{"compound": "non-crystalline In–Ga–Zn oxide with [In]:[Ga]:[Zn] = 5:1:6", "system": "14 non-hydroxyl O atoms (those within 4 Å of the defect) at an O vacancy holding two H (charge +2; as one H on metal and a hydroxyl; the missing O was bonded to 2 In and 1 Ga; nearest metals Ga at 1.8 Å, In at 2.3 Å, In at 2.4 Å, Zn at 3.4 Å and Zn at 3.7 Å)", "method": "r²SCAN", "remark": "not checked against measurements; a learned potential made the glass; without the cell's charged background, about 0.2 eV higher per unit of positive charge", "initial-state contribution to the mean oxygen 1s binding-energy shift from the same atoms in the absence of the defect [eV]": 0.02}